First-principles data

Calculations on BaWF$_{7}$ (#14) with r2SCAN+U yield a ΔE to next VB (same spin) of 0.00 eV and an energy distance to the opposite-spin VBM of 1.31 eV.
Calculations on YScAs$_{2}$ (#166) with r2SCAN meta-GGA yield a ΔH$_{f}$ of -1.69 eV/atom.
With r2SCAN+rVV10 shifted to the HSE06 gap, we obtain for Cs$_{3}$NbBr$_{7}$ (#8) a calculated absorption onset relative to the band gap of 0.05 eV, a photon energy hν at the 10 per micron onset of direct absorption of 3.19 eV, an α$_{dir}$(589 nm) of 0.00 per μm and an ideal PCE at 0.5 μm absorber thickness (direct transitions only) of 8.9 %.
With r2SCAN+U, we obtain for CsFeCr2O8 (P-3) a mean local plus induced spin moment per Fe atom of 5 Bohr magnetons.
With r2SCAN+U+rVV10, we obtain for Cs2RbFeCl6 (Fm-3m) an electron DOS effective mass of 24 mₑ, an effective density of states at the conduction band edge at 300 K of 2.9e+21 cm⁻³, a separation between the lowest conduction band and the next one of the same spin of 0.00 eV, an effective mass of holes of 7.1 mₑ, a density of states effective mass of holes of 15 mₑ and an effective density of states in the valence band at 300 K of 1.5e+21 cm⁻³.
Calculations on Fr$_{2}$AuOH (#11) with r2SCAN+rVV10 yield an E_above_hull of 35 meV atom⁻¹, a calculated density of 7.31 g/cm^3 and a formation energy E$_{f}$ calculated with spin–orbit coupling (SOC) of -0.905 eV/atom.
Calculations on LiZn4P3 (R-3m) with r2SCAN meta-GGA yield a valence-band hole effective mass within the ab plane of 0.43 mₑ and a m$_{h}$* along c of 1.4 mₑ.
Calculations on Y$_{2}$Ni$_{2}$In$_{3}$ (#12) with r2SCAN meta-GGA yield an ε$_{2}$ at 0.5 eV excluding the intraband (Drude) term of 64, an ε$_{2}$ at 0.75 eV excluding the intraband (Drude) term of 47, an ε$_{2}$ at 1 eV excluding the intraband (Drude) term of 33, an ε$_{2}$ at 1.25 eV excluding the intraband (Drude) term of 25, an ε$_{2}$ at 1.5 eV excluding the intraband (Drude) term of 19 and an ε$_{2}$ at 2 eV excluding the intraband (Drude) term of 19.